Formula; Symmetry; Functional; AMSET-calculated mobility at 600 K for an electron concentration of 10¹⁹ cm⁻³ [cm²/Vs]
tetragonal Ag2AlBSe4; I-4, No. 82; AMSET without the carriers' screening of phonons (r2SCAN's bands fitted to HSE06's, with spin-orbit coupling); 91
trigonal Sn2Sb2Te5; P-3m1, No. 164; AMSET without the carriers' screening of phonons (r2SCAN's bands fitted to HSE06's, with spin-orbit coupling); 47
chalcopyrite LiInTe2; -; AMSET without the carriers' screening of phonons (r2SCAN's bands fitted to HSE06's, with spin-orbit coupling); 27